Calculated properties

- single gas-phase pair of neutral Ge and Sb atoms, lowest-lying state found, measured from the free-atom dissociation limit: scalar-relativistic ωB97M-V (remark: not checked against measurements) interaction potential at an internuclear distance of 0.7 Å 786.3 eV, interaction potential at an internuclear distance of 0.8 Å 480.9 eV, interaction potential at an internuclear distance of 0.9 Å 293.1 eV, interaction potential at an internuclear distance of 1 Å 180.2 eV, interaction potential at an internuclear distance of 1.1 Å 113.0 eV, interaction potential at an internuclear distance of 1.2 Å 72.20 eV
- single gas-phase pair of neutral Zn and Zr atoms, lowest-lying state found, measured from the free-atom dissociation limit: scalar-relativistic PBE0 (remark: not checked against measurements) interaction potential at an internuclear distance of 2.2 Å 0.478 eV, interaction potential at an internuclear distance of 2.4 Å -0.231 eV, interaction potential at an internuclear distance of 2.6 Å -0.506 eV
- an isolated pair of neutral Mo and Sb atoms, lowest electronic state found, relative to the separate atoms: scalar-relativistic MP2 (remark: not checked against measurements) interaction potential at an internuclear distance of 0.8 Å 608.1 eV, interaction potential at an internuclear distance of 0.9 Å 379.0 eV, interaction potential at an internuclear distance of 1 Å 246.3 eV, interaction potential at an internuclear distance of 1.1 Å 163.5 eV, interaction potential at an internuclear distance of 1.2 Å 109.2 eV, interaction potential at an internuclear distance of 1.3 Å 73.00 eV
- single gas-phase pair of neutral Rh and Cs atoms, lowest-lying state found, measured from the free-atom dissociation limit: scalar-relativistic ωB97M-V (remark: not checked against measurements) interaction potential at an internuclear distance of 0.35 Å 9123.5 eV, interaction potential at an internuclear distance of 0.4 Å 6321.1 eV, interaction potential at an internuclear distance of 0.45 Å 4573.9 eV, interaction potential at an internuclear distance of 0.5 Å 3393.7 eV, interaction potential at an internuclear distance of 0.6 Å 1923.9 eV, interaction potential at an internuclear distance of 0.7 Å 1114.6 eV
- an isolated pair of neutral Li and Tl atoms, lowest electronic state found, relative to the separate atoms: scalar-relativistic Hartree-Fock (remark: not checked against measurements) interaction potential at an internuclear distance of 0.4 Å 782.1 eV, interaction potential at an internuclear distance of 0.45 Å 565.4 eV, interaction potential at an internuclear distance of 0.5 Å 418.8 eV, interaction potential at an internuclear distance of 0.6 Å 245.0 eV
- single gas-phase pair of neutral Y and Nb atoms, lowest-lying state found, measured from the free-atom dissociation limit: scalar-relativistic LDA (remark: not checked against measurements) interaction potential at an internuclear distance of 0.8 Å 486.7 eV, interaction potential at an internuclear distance of 0.9 Å 305.6 eV, interaction potential at an internuclear distance of 1 Å 192.7 eV, interaction potential at an internuclear distance of 1.1 Å 121.0 eV, interaction potential at an internuclear distance of 1.2 Å 76.27 eV, interaction potential at an internuclear distance of 1.3 Å 47.35 eV
- single gas-phase pair of neutral Ar and Kr atoms, lowest-lying state found, measured from the free-atom dissociation limit: scalar-relativistic Hartree-Fock (remark: the same calculation in r2SCAN missed its lab check on noble gases' repulsion below 80 eV) interaction potential at an internuclear distance of 0.2 Å 11835.8 eV, interaction potential at an internuclear distance of 0.25 Å 7241.8 eV, interaction potential at an internuclear distance of 0.3 Å 4722.8 eV, interaction potential at an internuclear distance of 0.35 Å 3264.3 eV, interaction potential at an internuclear distance of 0.4 Å 2363.1 eV, interaction potential at an internuclear distance of 0.45 Å 1723.3 eV
- an isolated pair of neutral I and Hf atoms, lowest electronic state found, relative to the separate atoms: scalar-relativistic Hartree-Fock (remark: not checked against measurements) interaction potential at an internuclear distance of 0.4 Å 8298.3 eV, interaction potential at an internuclear distance of 0.45 Å 5716.5 eV, interaction potential at an internuclear distance of 0.5 Å 4068.2 eV, interaction potential at an internuclear distance of 0.6 Å 2216.8 eV, interaction potential at an internuclear distance of 0.7 Å 1270.2 eV, interaction potential at an internuclear distance of 0.8 Å 753.9 eV
- single gas-phase pair of neutral Ge and Bi atoms, lowest-lying state found, measured from the free-atom dissociation limit: scalar-relativistic LDA (remark: not checked against measurements) interaction potential at an internuclear distance of 0.35 Å 9148.4 eV, interaction potential at an internuclear distance of 0.4 Å 6320.5 eV, interaction potential at an internuclear distance of 0.45 Å 4469.1 eV, interaction potential at an internuclear distance of 0.5 Å 3188.6 eV, interaction potential at an internuclear distance of 0.6 Å 1698.8 eV, interaction potential at an internuclear distance of 0.7 Å 976.7 eV
- single gas-phase pair of neutral Li and Lu atoms, lowest-lying state found, measured from the free-atom dissociation limit: scalar-relativistic MP2 (remark: not checked against measurements) interaction potential at an internuclear distance of 0.9 Å 49.14 eV, interaction potential at an internuclear distance of 1 Å 32.41 eV, interaction potential at an internuclear distance of 1.1 Å 21.61 eV, interaction potential at an internuclear distance of 1.2 Å 14.63 eV, interaction potential at an internuclear distance of 1.3 Å 10.10 eV, interaction potential at an internuclear distance of 1.4 Å 7.151 eV
- single gas-phase pair of neutral Be and Al atoms, lowest-lying state found, measured from the free-atom dissociation limit: scalar-relativistic LDA (remark: not checked against measurements) interaction potential at an internuclear distance of 0.6 Å 105.9 eV, interaction potential at an internuclear distance of 0.7 Å 65.63 eV, interaction potential at an internuclear distance of 0.8 Å 42.95 eV, interaction potential at an internuclear distance of 0.9 Å 29.69 eV, interaction potential at an internuclear distance of 1 Å 21.40 eV, interaction potential at an internuclear distance of 1.1 Å 15.65 eV
- isolated system of two neutral gallium atoms, lowest-lying state found, measured from the free-atom dissociation limit: scalar-relativistic PBE0 (remark: not checked against measurements) interaction potential at an internuclear distance of 0.25 Å 9824.2 eV, interaction potential at an internuclear distance of 0.3 Å 6465.2 eV, interaction potential at an internuclear distance of 0.35 Å 4298.8 eV, interaction potential at an internuclear distance of 0.4 Å 2917.4 eV, interaction potential at an internuclear distance of 0.45 Å 2060.0 eV, interaction potential at an internuclear distance of 0.5 Å 1505.3 eV